barium zinc diphosphate (BaZnP2O7) (space group P-1, no. 2), Va_Zn defect, defect formation energy minimized over growth conditions / r2SCAN with HSE06 band edges / E_form at the VBM (q = +1) 3.07 eV / E_form at the VBM (q = 0) 3.99 eV / E_form at the VBM (q = -1) 4.36 eV / E_form at the VBM (q = -2) 6.98 eV
Bi2SnLa4(110) slab (space group I-42d, no. 122), half a plane of La termination above Bi / r2SCAN+rVV10 / isotropic part of the surface stress tensor (positive for tension) 0.6 N/m
CuBiS2(102) slab (space group Pnma, no. 62), S termination above 2 Cu / r2SCAN+rVV10 / energy separation of unfilled surface states below the conduction-band bottom 0.13 eV / isotropic part of the surface stress tensor (positive for tension) -0.3 N/m
Al6AuDy2Si4(10-14) slab (space group R-3m, no. 166), Si termination above DyAl2 / r²SCAN / isotropic part of the surface stress tensor (positive for tension) 1.4 N/m